Calculated properties

Calculations on cubic perovskite PbHfO$_{3}$ with optB88-vdW yield a bulk modulus of 174 GPa. Experiment gives PbHfO3 (orthorhombic perovskite, Pbam) a bulk modulus of 142 GPa.

Calculations on Na$_{5}$AlSe$_{2}$S$_{2}$ [P2$_{1}$] with PET-OMat-S (machine-learned potential) yield a bulk modulus of 22 GPa.

Calculations on Ni [Fm-3m] with r2SCAN yield a bulk modulus of 218 GPa. When it is measured, the bulk modulus is 186 GPa (300 K).

Calculations on Be$_{3}$HgS$_{2}$Se$_{2}$ [R3m] with PET-OMat-S (machine-learned potential) yield a bulk modulus of 66 GPa.

With PET-OMat-S (machine-learned potential), we obtain for Al6N5P [Cm] a bulk modulus of 156 GPa.

Calculations on Mo2Co3Pd3 [Pmmm] with MACE-MPA-0 (machine-learned potential) yield a bulk modulus of 216 GPa.

With MACE-MPA-0 (machine-learned potential), we obtain for Sn2GeSi [Pm] a bulk modulus of 52 GPa.

Calculations on ordered Mg$_{0.2}$Zn$_{0.8}$O [R3m] with MACE-MPA-0+D3(BJ) (machine-learned potential) yield a bulk modulus of 136 GPa.